Crystal; Case; Theory; Remark; Si 2p3/2 core ionization energy (relative to the vacuum level of the surface with no adsorbate, calibrated using one experimental peak) [eV]; ΔE_B(Si 2p3/2) relative to the substrate line [eV]; Initial-state contribution to the substrate-referenced silicon 2p3/2 binding-energy shift [eV]; Final-state (screening) contribution to the Si 2p3/2 binding energy shift from the substrate line [eV]
bare (101̄0) β-Si₃N₄; "surface Si atom (bonded to 3 N, and to O of the adsorbate; 0.3 Å above the adsorbate-free surface's top heavy atom; one of 2 alike) beside reacted acetic acid (split into C2H3O2 (on Si) and H (on N)), adsorbed at an areal density of 0.76/nm²"; r2SCAN ΔSCF on r2SCAN+rVV10 geometries; "its lab check passed, but had no case like this; other products may be lower"; 108.38; 0.99; 0.77; 0.22